First-principles data

RbKCd2As2(11-20) surface (space group P-3m1), 11.3 Å film / HSE06 / specific surface energy: 0.43 J m-2
La2CoSi(11-20) surface (space group R3m), 4.0 Å film / PBEsol / specific surface energy: 1.04 J m-2